DFT results

We ran r²SCAN on K5BiWO4 in R-3m and found that its ε∞ is 4.66, its wavenumber of the softest optical phonon is -57 cm^-1 and its highest Γ-point phonon frequency including LO–TO splitting is 964 cm^-1. When hexagonal Rh3Pd3AsTe2 in P-62m is calculated with GGA-PBE, the V/N is 16.9 A^3/atom.